Q: What does r²SCAN with HSE06 band edges give for Si on N's site in alpha-P3N5 in C2/c (site 8f at 0.14 0.36 0.9)?
A: The unpaired-spin count for q = +3 is 0.00, the unpaired-spin count for q = +2 is 1, the unpaired-spin count for q = +1 is 0.00, the unpaired-spin count for q = 0 is 1 and the unpaired-spin count for q = -1 is 0.00.